According to PET-OMat-S (machine-learned potential), Sc2ZnIn (space group Fm-3m) has an atomic volume of 21 Å³ per atom.